DFT results

Al2Cu [I4/mcm], freestanding 0.99 nm thick membrane with (110) surface orientation, made, 9 atomic planes thick, aluminum outermost on each side, initially 1.35 Å from the aluminum plane beneath by RPBE on rescaled r²SCAN geometries => DOS at EF 0.407 states/(eV atom)